Computed values

Task: estimate the the Bethe-Salpeter equation (on r2SCAN's bands) result for monoclinic SbOCl (antimony oxychloride) (space group P21/m).
Answer: Bethe-Salpeter binding energy Eb of the first singlet exciton 0.377 eV, energy offset ΔE of the lowest optically bright exciton from the lowest singlet state 0.000 meV, first bright exciton's total oscillator strength 1.98 per nm³ and polarization-maximized oscillator strength of the lowest bright excitonic transition 5.9 per nm³

Q: What does DFT (r2SCAN) give for AgHg2Pt3Se6 (space group P-3m1)?
A: The theoretical E_gap is 0.0 eV.